Calculated properties

Formula; Symmetry; Case; observed; Method; Remark; Conduction band minimum below the vacuum level [eV]
Ta2O5; Cmmm; (010) surface, 6.6 Å film; Ta2O5 (phase not stated): electron affinity = 3.3 eV; vdW-DF-cx; -; 3.77
BiSb5Se2Te7; Cm; 2D sheet, 2-layer; -; r2SCAN+rVV10; doubtful; 4.60
GeSi2; P3m1; (11-20) facet, slab thickness 5.8 Å, H-passivated; -; DFT-HSE06; -; 3.03
B4 MgO; -; (10-10) facet, t_film = 8.6 Å; MgO (rocksalt, Fm-3m): electron affinity = 0.85 eV (300 K); DFT-PBEsol; -; 2.63
BeZnSTe; Cm; (010) surface, 7.7 Å film; -; HSE06@PBE; -; 3.03
TiGeO4; Cmmm; (010) facet, t_film = 12.9 Å; -; DFT-PBEsol; -; 6.42
HfO2; Pca2_1; (100) facet, t_film = 7.8 Å; HfO2 (phase not stated): electron affinity = 2.5 eV; DFT-PBE; -; 3.02
orthorhombic MgSiN2; Pna2_1; (100) facet, t_film = 7.9 Å; -; PBE+D3; -; 2.67